Simulation summary

Pt7Ag4 (space group C2/m) / r2SCAN-L / density of states within about 0.4 eV of the Fermi level 0.749 states/eV per atom
MgZr4Cu (space group P4/mmm), substitutional calcium on the magnesium site (Ca(Mg)), substitution level 1/4 / DFT (r2SCAN) / density of states within about 0.4 eV of the Fermi level 0.802 states/eV per atom
zirconium disilicide (ZrSi2) (space group C2/c), substitutional cadmium on the zirconium site (Cd(Zr)), substitution level 1/10 / DFT (PBEsol) / density of states within about 0.4 eV of the Fermi level 0.249 states/eV per atom
PtNiCu2Al6 (space group Cm) / hybrid DFT (HSE06) / density of states within about 0.4 eV of the Fermi level 0.179 states/eV per atom
Fe3PtPd2 (space group Pmmm), neutral platinum-on-iron antisite defect (Pt(Fe)) (next to 4 Fe and 8 Pd), periodic cell with 36 atoms / DFT (r2SCAN) / density of states within about 0.4 eV of the Fermi level 0.635 states/eV per atom / spin polarisation near the Fermi level -59.43 % / net spin moment of the cell 61.16 μB / largest spin moment on one atom 3.381 μB
FeNi5 (space group Amm2), substitutional platinum on the iron site (Pt(Fe)), substitution level 1/6 / N12 / density of states within about 0.4 eV of the Fermi level 1.315 states/eV per atom / spin polarisation near the Fermi level -58.94 % / net spin moment of the cell 30.57 μB / largest spin moment on one atom 2.649 μB
NbPt12Zn3 (space group P4/mmm), neutral zinc monovacancy (V(Zn)) (site 2 of 2), periodic cell with 32 atoms / DFT (r2SCAN) / density of states within about 0.4 eV of the Fermi level 0.688 states/eV per atom
Ag9GaSn17 (space group I4mm) / DFT (r2SCAN) / density of states within about 0.4 eV of the Fermi level 0.369 states/eV per atom
HfMoGa6 (space group P4/mmm), neutral gallium-on-molybdenum antisite defect (Ga(Mo)), periodic cell with 32 atoms / rev-vdW-DF2 / density of states within about 0.4 eV of the Fermi level 0.364 states/eV per atom
NbPd12Al3 (space group P4/mmm), substitutional zinc on the palladium site (Zn(Pd)) (site 2 of 5), doped with 8.33% zinc / WC / density of states within about 0.4 eV of the Fermi level 0.241 states/eV per atom
NiCu2Zn3 (space group P4/mmm) / revTPSS / density of states within about 0.4 eV of the Fermi level 0.340 states/eV per atom
Hf2Fe7 (space group C2/m), neutral hafnium monovacancy (V(Hf)), periodic cell with 36 atoms / DFT (PBEsol) / density of states within about 0.4 eV of the Fermi level 1.035 states/eV per atom / spin polarisation near the Fermi level -10.54 % / net spin moment of the cell 51.55 μB / largest spin moment on one atom 2.201 μB
NbRh (space group P4/mmm), Mn substituting for Nb, 1 in 16 / N12 / density of states within about 0.4 eV of the Fermi level 0.823 states/eV per atom
Ag3Cu4 (space group I4mm) / mBEEF / density of states within about 0.4 eV of the Fermi level 0.280 states/eV per atom
Y3CuO (space group Cmcm) / BEEF-vdW / density of states within about 0.4 eV of the Fermi level 0.792 states/eV per atom
Rb2AgBr3Cl (space group Amm2), neutral rubidium monovacancy (V(Rb)), periodic cell with 28 atoms / rev-vdW-DF2 / density of states within about 0.4 eV of the Fermi level 0.350 states/eV per atom
L12 Pt3In, substitutional copper on the platinum site (Cu(Pt)), substitution level 1/24 / DFT (PBEsol) / density of states within about 0.4 eV of the Fermi level 0.659 states/eV per atom
HfTaSSe3 (space group P3m1), neutral interstitial sulfur (S(i)), periodic cell with 24 atoms / DFT (r2SCAN) (remark: doubtful: the average over energy may be far from the value at the Fermi level itself, and can even change the other way) / density of states within about 0.4 eV of the Fermi level 0.222 states/eV per atom
Pd3In (space group Pm-3m), substitutional rhodium on the palladium site (Rh(Pd)), substitution level 1/24 / DFT (PBEsol) / density of states within about 0.4 eV of the Fermi level 0.794 states/eV per atom
CoTeBr (space group Pmmn), neutral tellurium-on-cobalt antisite defect (Te(Co)), periodic cell with 24 atoms / rVV10 / density of states within about 0.4 eV of the Fermi level 0.554 states/eV per atom / net spin moment of the cell 0.000 μB / largest spin moment on one atom 0.000 μB
γ-Nb4N3, substitutional cobalt on the niobium site (Co(Nb)) (4-fold site), doped with 12.5% cobalt / hybrid DFT (HSE06) / density of states within about 0.4 eV of the Fermi level 0.292 states/eV per atom / spin polarisation near the Fermi level 6.70 % / net spin moment of the cell 2.015 μB / largest spin moment on one atom 2.064 μB
Rb2LiCdF6 (space group Fm-3m), substitutional potassium on the lithium site (K(Li)), substitution level 1/4 / DFT (r2SCAN) / density of states within about 0.4 eV of the Fermi level 0.548 states/eV per atom
La2Pt3Ga4Al (space group P-4m2) / DFT (PBEsol) / density of states within about 0.4 eV of the Fermi level 0.576 states/eV per atom
BaPdGa6 (space group P4/mmm), substitutional lithium on the palladium site (Li(Pd)), substitution level 1/4 / rev-vdW-DF2 / density of states within about 0.4 eV of the Fermi level 0.325 states/eV per atom
Pb3Sn2HgTe6 (space group Pm) / r2SCAN+rVV10 (remark: doubtful: the cells may differ in a second way, such as a distortion that only some of them made, so their differences needn't come from the stated change) / density of states within about 0.4 eV of the Fermi level 0.175 states/eV per atom
GeSi4C4Sn (space group Cm), substitutional bismuth on the germanium site (Bi(Ge)), substitution level 1/5 / DFT (r2SCAN) / density of states within about 0.4 eV of the Fermi level 0.123 states/eV per atom
CuAl2-type dichromium boride, substitutional copper on the chromium site (Cu(Cr)), substitution level 1/16 / v2-sregTM / density of states within about 0.4 eV of the Fermi level 0.763 states/eV per atom
Pt5AlSi (space group P4/mmm), Ga substituting for Al, 1 in 4 / DFT (r2SCAN) / density of states within about 0.4 eV of the Fermi level 0.428 states/eV per atom
SrAg6Zn6 (space group C2/m), neutral zinc monovacancy (V(Zn)) (site 1 of 3), periodic cell with 26 atoms / GAM / density of states within about 0.4 eV of the Fermi level 0.351 states/eV per atom
Y2Rh5P2 (space group P4/mmm), substitutional tellurium on the phosphorus site (Te(P)), substitution level 1/8 / hybrid DFT (HSE06) / density of states within about 0.4 eV of the Fermi level 0.312 states/eV per atom
Ca3Pd2 (space group P4/mbm), neutral palladium monovacancy (V(Pd)), periodic cell with 30 atoms / hybrid DFT (HSE06) / density of states within about 0.4 eV of the Fermi level 0.405 states/eV per atom
PdIn (space group C2/m), neutral palladium-on-indium antisite defect (Pd(In)) (next to 5 In and 6 Pd), periodic cell with 30 atoms / HSEsol / density of states within about 0.4 eV of the Fermi level 0.326 states/eV per atom